{"formula": "In2AlPSb2", "sg": "P3m1", "case": "(11-20) surface, 8.7 Å film", "xc": "GGA-PBEsol", "CBM depth below vacuum [eV]": 4.0}
{"formula": "MgCd₂Zn₃O₆", "sg": "P31m", "xc": "GGA-PBEsol", "reciprocal of the direction-averaged inverse hole effective mass [mₑ]": 0.399, "isotropic shear modulus μ (Hill approximation) [GPa]": 30.59, "E_Hill [GPa]": 84.75, "largest normal-mode wavenumber at the simulation cell's Brillouin-zone center [cm⁻¹]": 567.1, "formation energy referenced to the P3m1 phases of CdZnO₂ and MgZnO₂ [meV per atom]": -6.363, "Poisson's ratio from the Hill-averaged bulk and shear moduli": 0.385}
{"formula": "Mn₂Sb", "sg": "P4/nmm", "lab value": "formation enthalpy -7.8 kcal/mol (298 K)", "xc": "RPBE", "remark": "not the ground state; doubtful: it includes the strain energy of another functional's geometry", "formation enthalpy [eV per atom]": 0.2}
{"formula": "Sc5AlN6", "sg": "C2/m", "case": "Hf substituting for Sc (site 1 of 3), 1 in 10", "xc": "PET-MAD-S 1.6 (machine-learned potential)", "substitution energy [eV]": -0.1}
{"formula": "wurtzite GaAs", "sg": "P63mc", "case": "(10-10) surface, 10.6 Å film", "lab value": "GaAs (zinc-blende, F-43m): surface energy 0.86 J/m² ((110) face)", "xc": "PBE+D3", "remark": "doubtful: it includes the strain energy of another functional's geometry", "surface energy γ [J/m²]": 0.7}
{"formula": "ZnAlCrS₄", "sg": "Imma", "xc": "GGA-PBE", "average bond length from Al to its 6 closest atoms [Å]": 2.420}
{"formula": "Ga2AlAs3", "sg": "P3m1", "case": "(11-20) surface, 4.0 Å film", "xc": "HSE06@PBE", "IP [eV]": 5.8}
{"formula": "Nb₂BP(112̄0) surface", "sg": "P6₃/mmc", "case": "5.0 Å thick layer", "xc": "GGA-PBE", "average DOS within approximately ±0.2 eV of the Fermi level [states/eV per atom]": 0.502}